DFT results

Experiment gives unstrained NdSe (cubic, Fm-3m) an ordered moment of 1.57 μB (for Nd, 4.2 K). We ran HSE06 on neodymium monoselenide (No. 225) (in the unit cell of NdTe) and found that its largest atomic spin magnetic moment is 3.180 μB.
We ran CHGNet 0.3.0 (machine-learned potential) on Ru₄Ir₃ (No. 156) (+1.5% [112̄0] uniaxial strain, lateral dimensions fixed) and found that its elastic strain energy is 3.773 meV/atom and its uniaxial stress (tension positive) is 5.663 GPa.
We ran r²SCAN on InScO₃ (No. 12) and found that its directional harmonic mean hole mass ⟨1/m_h*⟩⁻¹ is 2.727 m_e.
We ran PBE on Ga₄AlP₅ (No. 160) and found that its calculated E_g is 1.6 eV.